First-principles data

Hf$_2$NbSe$_3$Te$_3$ in P3m1, +2% biaxial strain in the (0001) plane by rev-vdW-DF2 -> density of states within about 0.2 eV of the Fermi level 0.467 states/eV per atom, mean in-plane stress, positive in tension 2.237 GPa
TiW$_2$Al$_5$ in P4/mmm by EAM (force field) -> elastic constant C44 34.35 GPa, Poisson's ratio (Hill average) 0.386